DFT results

SnSi7C2Ge6 in Imm2, neutral copper in an interstitial position (Cu_i), 32-atom cell, from the pure elements
functional: PBEsol
formation energy: -0.17 eV

MgRh2Si in Fm-3m
functional: HSE06
volume: 13.1 Å³ per atom

Co2HfSi2 in I4/mmm, substitutional zirconium on the hafnium site (Zr_Hf), 1 in 5
functional: optPBE-vdW
remark: doubtful: it includes the strain energy of another functional's geometry
substitution energy: -0.30 eV

HfCoAl2, film, in (001) orientation,, about 13 Å thick (on the ordered crystal's own axes), with Ga for the outermost Al
functional: HSE06
density of states within about 0.2 eV of the Fermi level: 0.222 states/eV per atom

Hg2ZnSTe2 in I-4m2, (100) slab, 6.5 Å film
functional: HSE06
calculated smallest direct gap: 1.453 eV

BaPtIn3 in P4/nmm, neutral vacancy on the indium sublattice (V_In) (next to 4 Pt), 30-atom cell, from the pure elements
functional: rMS-RPBEl
remark: doubtful: it includes the strain energy of another functional's geometry
formation energy: 2.17 eV

Zr3NiO in Cmcm
functional: r2SCAN
calculated band gap: 0.00 eV

Pt6Al7InSi in P1
functional: HSE06
density of states within about 0.4 eV of the Fermi level: 0.155 states/eV per atom
energy of mixing from Pt6In8Si and Pt6Al8Si in the R-3 structure: 18.82 meV/atom

Co3Ga, film, in (100) orientation,, about 7 Å thick, with Sn for the outermost Ga
functional: PBEsol
density of states within about 0.2 eV of the Fermi level: 1.431 states/eV per atom
spin polarisation near the Fermi level: -67.31 %
largest spin moment on one atom: 1.738 μB

B27 TiSi
functional: HSE12s+SOC
density of states within about 0.4 eV of the Fermi level: 0.263 states/eV per atom

TaZn3 in P-6m2
functional: PBEsol
density of states within about 0.4 eV of the Fermi level: 0.514 states/eV per atom

ScHfIr2 in P4/mmm, (110) slab, 6.6 Å film
functional: optB88-vdW
density of states within about 0.2 eV of the Fermi level: 0.625 states/eV per atom